Simulation summary

| formula | space group | case | measured | functional | remark | result |
|---|---|---|---|---|---|---|
| Mn3Ge | P63/mmc | at 16 GPa | Mn3Ge (D0_22, I4/mmm) at ambient pressure: saturation moment per atom = 0.23 μB (298 K, composition Mn3.4Ge) | r2SCAN+SOC | - | net spin moment 1.3 μB/atom |
| Nb4MoSi3C8 | P3m1 | -0.8% biaxial strain in the (0001) plane | - | HSE06 hybrid DFT | - | density of states within about 0.4 eV of the Fermi energy 0.334 states/eV per atom |
| HfFe4Co | F-43m | - | - | DFT-LDA | - | density of states within about 0.2 eV of the Fermi energy 1.381 states/eV per atom; spin polarisation near the Fermi level -33.03 %; largest single-site spin moment (m_max) 1.556 μB |
| PdAuGa2 | P4/mmm | - | - | WC | doubtful | Fermi velocity averaged over the Fermi surface 9.496 10⁵ m/s |
| RuPd3Ir2Si3 | Amm2, orthorhombic | - | - | DFT (PBEsol) | - | frequency of the lowest Γ-point optical mode (negative values denote imaginary frequencies) 63.26 cm⁻¹ |
| Au4In3Sb3 | P3m1, trigonal | - | - | SevenNet-l3i5 (machine-learned potential) | without LO-TO splitting | highest phonon wavenumber at q = 0 (without LO–TO splitting) 125 cm⁻¹ |
| HfTiIr4Zn2 | I4mm, tetragonal | - | - | PET-OMat-S (machine-learned potential) | - | bulk modulus B 207 GPa |
| CrAl5 | P-62m, hexagonal | - | - | optB88-vdW | - | net spin moment 0.2 μB/atom |